Compound & Case & Functional & Remark & O Bader charge (ground state) [e] & Q_Bader of O (final state, incl. core-hole charge) [e] \\
\hline
dried amorphous SiO2 surface with strained, exposed Si and a free OH density of 1.4 nm⁻² & surface O atom (bonded to 2 Si, and to Ta of the adsorbate; 0.3 Å below the adsorbate-free surface's top heavy atom) beside intact adsorbed Ta(NMe2)5, adsorbate coverage of 0.69 per nm² & r2SCAN on r2SCAN+rVV10 geometries & one small patch, and a learned potential made the glass; the surface is metastable, as it has a lower form; at best metastable, as a reacted form is lower & -1.54 & -0.92 \\
hydroxylated α-Al2O3(0001) termination with 15.3 μ-OH/nm² & surface O atom (bonded to 2 Al, and to Al of the adsorbate; accepting an H bond from O; level with the adsorbate-free surface's top heavy atom) beside the adsorbed product of the step O-AlMe(OiPr)* + O3 → O-AlMe(OCMe2-OOOH)* (earlier: AlMe2(OiPr) monomer binds at O-H and loses Me as CH4), adsorbate coverage of 0.73 per nm² & r2SCAN on r2SCAN+rVV10 geometries & the product may have lower forms & -1.64 & -0.93 \\